Computed values

extra Cl atom at the dangling bond of a Si atom bound to three C atoms near the interface of SiO2 on the (0001) and (000-1) faces of 4H-SiC, 4H-SiC(0001) Si-face/SiO2, interface no. 1, 0.8 Å on the semiconductor side / HISS (remark: one site in one model; shallow levels aren't counted; a lower structure may be missing) / charge state of lowest formation energy for E_F from E_v to E_c of 4H-SiC 0.00 e